Calculated properties

MnNiRhZn (F-43m, cubic) was studied in DFT (r2SCAN), where its nearest neighbours (Mn–Ni) equals 2.55 Å and its nearest neighbours (Rh–Zn) equals 2.55 Å.
ScNi2Ga2 (I4/mmm) was studied in DFT (r2SCAN), where its volume equals 14.8 Å³/atom.